Simulation summary

- HfTeF2 (P4/mmm), +2% biaxial strain in the (001) plane: TPSS energy relative to the unstrained cell 10.60 meV/atom, mean in-plane stress, positive in tension 3.991 GPa
- ordered Hf0.5Ti0.5O2 (P2_12_12, No. 18), applied [100]–[010] shear of +1.5%: DFT (LDA) energy relative to the unstrained cell 0.865 meV/atom, shear stress 1.718 GPa
- ordered In0.25Ga0.75P (Cm, No. 8), +2.4% biaxial strain parallel to (100): DFT (PBE) energy relative to the unstrained cell 12.42 meV/atom, mean in-plane stress, positive in tension 3.539 GPa
- corundum-type In2O3 (R-3c), +1.5% shear strain between [1-100] and [0001]: r²SCAN+D3(BJ) energy relative to the unstrained cell 0.596 meV/atom, shear stress 1.006 GPa